Task: estimate the PBEsol result for Ca3TaN3 (calcium tantalum nitride) [Cmcm].
Answer: ΔH_f -1.14 eV/atom

Task: estimate the rVV10 result for SnBiSe (tin bismuth selenide) [P3m1].
Answer: calculated highest occupied to lowest unoccupied eigenvalue gap 0.079 eV

Task: estimate the r2SCAN result for ordered Pb3SnTe0.5S1.5Se2 [Cm] (remark: doubtful).
Answer: m_h* (harmonic average over directions) 0.165 mₑ

Task: estimate the r2SCAN+D3(BJ) result for the intermetallic SrZnIn2Sn(100) surface [I4mm] (slab thickness = 7.1 Å).
Answer: surface energy 0.72 J m⁻²

Task: estimate the r2SCAN result for the D019 WIr3(10-10) surface (slab thickness = 14.3 Å).
Answer: surface energy 3.21 J m⁻²

Q: What does PBEsol give for a neutral Zr-on-Pb antisite defect (ZrPb) in Zr2PbC MAX phase (cell size N_atoms = 32)?
A: The density of states N(E) averaged over approximately E_F ± 0.4 eV is 0.504 states/eV per atom.

Task: estimate the r2SCAN+rVV10 result for W incorporated on the Y sublattice (WY) in β-yttrium disilicate (1-in-6 replacement).
Answer: net μ_spin per cell 3 μ_B and largest local magnetic moment (spin contribution) 1.727 μ_B

Q: What does HSE06 give for the (11-20) facet of Au2SnSb (gold tin antimonide) [R3m] (slab thickness = 4.1 Å)?
A: The calculated energy band gap is 0.00 eV.

Q: What does r2SCAN+rVV10 give for the (100) facet of BaNi3P2 (barium nickel phosphide) [C2/m] (slab thickness = 19.8 Å)?
A: The surface energy is 1.40 J m⁻².

Task: estimate the r2SCAN result for P incorporated on the As sublattice (PAs) (site 1 of 3) in Zr2CuAs4 (zirconium copper arsenide) [P-4m2] (1-in-16 replacement).
Answer: lattice parameter a 3.747 Å, length of lattice vector c 9.178 Å, average of the 8 shortest interatomic distances from the doping site 2.708 Å and volume change per atom -0.643 %

Task: estimate the r2SCAN result for Au1 Br1 Ca2 O2 [R-3m].
Answer: electron effective mass m* 0.56 mₑ

Task: estimate the HSE06 result for Sb3 Sc1 Te1 Y3 [Amm2].
Answer: density of states N(E) averaged over approximately E_F ± 0.4 eV 0.242 states/eV per atom